Compound  Symmetry  Case  Theory  Remark  Result
Al₅AsInSb₅  No. 156  pressure: 1.5 GPa  MS1  -  calculated band gap 0.87 eV
Ag2PbTiS2Se2  C2  -  r²SCAN  doubtful  relative permittivity ε_r (electronic contribution, averaged over directions) 9.718; directionally averaged long-wavelength refractive index 3.117
HfNb₅  No. 12  -  r²SCAN  without LO-TO splitting  top zone-centre optical mode 192 cm⁻¹
AgF₆Se  No. 225  -  PBEsol  -  average volume per atom 17.7 Å3/atom
Mg₃Sc  No. 194  -  r²SCAN  -  average volume per atom 22.8 Å3/atom
MgPt₃Se₈  No. 166  -  HSE06+D3(BJ)  -  formation enthalpy -0.42 eV per atom
rock salt ScSe  No. 225  -1% biaxial strain parallel to (001)  WC  -  density of states within about 0.2 eV of the Fermi energy 0.613 states/eV per atom; average Fermi velocity 6.473 10⁵ m/s
Mn₃Nb₂Ta  No. 123  -  PBEsol  -  compression modulus 246 GPa
Sc2O  P63mc  on the lattice of Sc2N  LDA (VWN)  -  density of states within about 0.2 eV of the Fermi energy 0.892 states/eV per atom
β-cristobalite O₂Si  No. 122  +2% strain applied along the [110] axis  mBEEF  -  E_strain 0.859 meV/atom; uniaxial stress (tension positive) 1.161 GPa
HfSi₂  No. 180  -  PET-MAD-S 1.6 (machine-learned potential)  -  lowest zone-centre optic mode frequency (negative when imaginary) 104.4 cm⁻¹
CuRhW₂  No. 25  -  LDA  -  average volume per atom 13.7 Å3/atom
CuHfInNi  No. 216  -1% biaxial strain parallel to (001)  r²SCAN  -  density of states within about 0.2 eV of the Fermi energy 0.396 states/eV per atom; average Fermi velocity 4.527 10⁵ m/s; E_strain 1.246 meV/atom; mean in-plane stress σ_∥ (positive = tensile) -1.446 GPa
Cd₂SSe₂Sn  No. 156  -  MACE-MPA-0 (machine-learned potential)  -  formation enthalpy -0.47 eV per atom
Al₂AsB₂P₃  No. 156  -  HSE06  -  lattice parameter a 3.533 angstrom; lattice parameter c 12.09 angstrom; crystallographic density D_x 3.092 g/cm^3; nearest-neighbor distance averaged over all atoms 2.123 angstrom
Sc3HfN4  Cmmm  -  MACE-MPA-0 (machine-learned potential)  -  lowest zone-centre optic mode frequency (negative when imaginary) 143.2 cm⁻¹